* magnesium zinc telluride (MgZnTe2) [P3m1]: PBEsol calculated density 4.673 g/cc, mean nearest-neighbor separation 2.672 angstrom, unit-cell parameter a 4.402 angstrom, length of lattice vector c 7.304 angstrom, mean distance d_avg of the 4 nearest atoms from the Te site 2.711 angstrom
* ScGaN2 [P-4m2]: PBEsol calculated density 4.641 g/cc, mean nearest-neighbor separation 2.012 angstrom, unit-cell parameter a 3.300 angstrom, length of lattice vector c 9.378 angstrom, mean distance d_avg of the 4 nearest atoms from the Sc site 2.076 angstrom
* sodium lithium sulfide (NaLiS) [Imm2]: PBEsol calculated density 1.769 g/cc, mean nearest-neighbor separation 2.663 angstrom, average distance d_avg from Li to the 4 nearest atoms 2.664 angstrom, average distance d_avg from Na to the 4 nearest atoms 2.664 angstrom
* zirconium tantalum boride (ZrTaB2) [P4/mmm]: PBEsol calculated density 9.443 g/cc, mean nearest-neighbor separation 2.346 angstrom, unit-cell parameter a 3.318 angstrom, length of lattice vector c 4.692 angstrom, mean distance d_avg of the 6 nearest atoms from the B site 2.346 angstrom